DFT results

crystal; case; method; remark; transition-state energy relative to the separated reactants [eV]; energy barrier with respect to the adsorbed state [eV]; transition-state energy difference between the inhibited and uninhibited surfaces (inhibited − uninhibited, each at its best site) [eV]; energy of the adsorbed products relative to the separated reactants [eV]; reaction energy between isolated reactants and isolated products [eV]
amorphous HfO2 with 6.7 OH per nm²; "reaction O-H* + ZnEt2 → O-ZnEt* + C2H6 (ZnEt2 = diethylzinc) at a full inhibitor layer of aniline (bound by aniline + OH* → C6H6N* + H2O; 4.2 per nm²), 1.19 nm² cell"; HSE06-D3(BJ)//r2SCAN+rVV10; "not checked against measurements; one patch of a glass that a learned potential made"; 0.83; 1.45; 1.28; -1.09; -1.24